{"compound": "gaseous YS⁺", "system": "singlet, cation of: yttrium monosulfide", "method": "ωB97X-D3(BJ)", "Y–S distance [Å]": 2.196}